With PW91, we obtain for BeY3PS4 (#215) ((001)-plane biaxial strain: -1.5%) an energy relative to the unstrained cell of 3.291 meV/atom and a mean in-plane stress, positive in tension of -1.537 GPa.

With PBE, we obtain for AgIn (P-6m2) (-2% biaxial strain in the (11-20) plane) (remark: doubtful) an energy relative to the unstrained cell of 3.390 meV/atom.

Calculations on 2H-SiGe ([1-100] axis strained uniaxially by -2%) with Tersoff (force field) yield an energy relative to the unstrained cell of 3.899 meV/atom and a uniaxial stress, positive in tension of -2.918 GPa.

Calculations on SnGe6C (#156) ([0001] axis strained uniaxially by +3%) with PET-MAD-S 1.6 (machine-learned potential) yield an energy relative to the unstrained cell of 8.955 meV/atom and a uniaxial stress, positive in tension of 4.377 GPa.

With PET-OMAD-S (machine-learned potential), we obtain for SiSn (#8) ((010)-plane biaxial strain: +2%) an energy relative to the unstrained cell of 6.656 meV/atom and a mean in-plane stress, positive in tension of 1.997 GPa.

Calculations on ZrTiNb2N4 (R3m) (+2% biaxial strain in the (0001) plane, other dimensions held) with PET-OMat-S (machine-learned potential) yield an energy relative to the unstrained cell of 14.33 meV/atom and a mean in-plane stress, positive in tension of 10.14 GPa.

With PET-OMAD-S (machine-learned potential), we obtain for BaTaO3 (#221) ((111)-plane biaxial strain: -1.5%) an energy relative to the unstrained cell of 5.483 meV/atom and a mean in-plane stress, positive in tension of -4.293 GPa.

With HSE03, we obtain for BiSbTe3 (#160) ([11-20]–[1-100] shear strain: +1.5%) (remark: doubtful: it includes the strain energy of another functional's geometry) an energy relative to the unstrained cell of 0.781 meV/atom.

With PW91, we obtain for Ge3Si (#156) ((0001)-plane biaxial strain: -4.5%) an energy relative to the unstrained cell of 55.83 meV/atom and a mean in-plane stress, positive in tension of -9.350 GPa.

Calculations on W2MoO9 (#65) ([001]–[010] shear strain: +0.75%) with PET-MAD-S 1.6 (machine-learned potential) yield an energy relative to the unstrained cell of 0.162 meV/atom and a shear stress of 0.462 GPa.

Calculations on SnGeSiN4 (#6) ([010]–[001] shear strain: +3.6%) with PBE yield an energy relative to the unstrained cell of 2.502 meV/atom and a shear stress of 1.673 GPa.

With GFN1-xTB (tight binding), we obtain for AlGaP2 (#115) (-3% biaxial (001) strain at constant perpendicular cell length) an energy relative to the unstrained cell of 19.91 meV/atom and a mean in-plane stress, positive in tension of -5.278 GPa.

Calculations on ScInAl2N4 (#82) ((001)-plane biaxial strain: +1%) with MACE-MPA-0 (machine-learned potential) yield an energy relative to the unstrained cell of 1.136 meV/atom and a mean in-plane stress, positive in tension of 1.389 GPa.

With SevenNet-0 (machine-learned potential), we obtain for Ni2GeSi (#11) ((001)-plane biaxial strain: -1%) an energy relative to the unstrained cell of 1.126 meV/atom and a mean in-plane stress, positive in tension of -1.393 GPa.

With MACE-MPA-0 (machine-learned potential), we obtain for Ru2Co2NiSi10 (#8) ((001)-plane biaxial strain: +3%) an energy relative to the unstrained cell of 14.52 meV/atom and a mean in-plane stress, positive in tension of 5.371 GPa.

Calculations on Zr2MoRh3 (#166) ((0001)-plane biaxial strain: -3%) with PET-OMat-S (machine-learned potential) yield an energy relative to the unstrained cell of 31.41 meV/atom and a mean in-plane stress, positive in tension of -10.29 GPa.

With rigid-ion Morse (force field), we obtain for ZrTiO4 (Pmma) (-4.5% biaxial strain in the (001) plane, other dimensions held) an energy relative to the unstrained cell of 99.22 meV/atom and a mean in-plane stress, positive in tension of -30.73 GPa.

Calculations on WMoS4 (#6) ((001)-plane biaxial strain: +1%) with PET-OMAD-S+D3(BJ) (machine-learned potential) yield an energy relative to the unstrained cell of 3.126 meV/atom and a mean in-plane stress, positive in tension of 3.019 GPa.

Calculations on PdPTe (Cm) (-1% uniaxial strain along [100]) with MACE-MPA-0 (machine-learned potential) (remark: doubtful: it relaxed to a cell whose proportions differ from the given one's by over 8%) yield an energy relative to the unstrained cell of 0.239 meV/atom and a uniaxial stress, positive in tension of -0.376 GPa.

With PBEsol, we obtain for Sn3Si3N8 (#6) (+2.4% biaxial (010) strain at constant perpendicular cell length) an energy relative to the unstrained cell of 16.55 meV/atom and a mean in-plane stress, positive in tension of 8.298 GPa.

With r2SCAN, we obtain for Na2Sb4O11 (#167) (+2% biaxial (10-10) strain at constant perpendicular cell length) an energy relative to the unstrained cell of 9.552 meV/atom and a mean in-plane stress, positive in tension of 6.569 GPa.

With PBE0, we obtain for MgCdTe2 (I-42d) (+2% uniaxial strain along [001]) (remark: doubtful: it includes the strain energy of another functional's geometry) an energy relative to the unstrained cell of 0.567 meV/atom.

With MACE-MPA-0 (machine-learned potential), we obtain for Ge2Sb2S5 (#8) ((001)-plane biaxial strain: -1%) an energy relative to the unstrained cell of 0.975 meV/atom and a mean in-plane stress, positive in tension of -0.617 GPa.

With r2SCAN+D3(BJ), we obtain for In3GaSe3S (P3m1) (+4.5% shear strain between [1-100] and [0001]) an energy relative to the unstrained cell of 1.521 meV/atom and a shear stress of 0.344 GPa.

Calculations on a free-standing 2D crystal of LiBiCl4 (+1.5% in-plane biaxial strain) with PBE yield an energy relative to the unstrained cell of 1.419 meV/atom and a mean in-plane stress, positive in tension of 0.320 N/m.

With r2SCAN, we obtain for Cd4Hg2SSe5 (#156) ([0001] axis strained uniaxially by +0.5%) an energy relative to the unstrained cell of 0.111 meV/atom and a uniaxial stress, positive in tension of 0.296 GPa.

With PET-MAD-S 1.6 (machine-learned potential), we obtain for W3Re (#10) ((001)-plane biaxial strain: +1%) an energy relative to the unstrained cell of 3.949 meV/atom and a mean in-plane stress, positive in tension of 4.036 GPa.

With GFN1-xTB (tight binding), we obtain for In5As4Sb (#119) ([100]–[001] shear strain: +0.75%) an energy relative to the unstrained cell of -6.282 meV/atom and a shear stress of -0.062 GPa.

With PBE, we obtain for Sc2SeTe2 (P-6m2) (+1% biaxial strain in the (0001) plane) an energy relative to the unstrained cell of 2.623 meV/atom and a mean in-plane stress, positive in tension of 1.299 GPa.

With PBE, we obtain for a sheet of In6TeS2Se3 (-1.2% biaxial strain in its plane) an energy relative to the unstrained cell of 2.202 meV/atom and a mean in-plane stress, positive in tension of -0.799 N/m.

Calculations on HfZrS4 (C2/m) (+0.5% biaxial strain in the (100) plane) with PET-OMat-S+D3(BJ) (machine-learned potential) yield an energy relative to the unstrained cell of 0.503 meV/atom and a mean in-plane stress, positive in tension of 0.764 GPa.

Calculations on TiCuAl2 (#44) ([010] axis strained uniaxially by +1.5%) with SevenNet-0 (machine-learned potential) yield an energy relative to the unstrained cell of 0.531 meV/atom and a uniaxial stress, positive in tension of 0.780 GPa.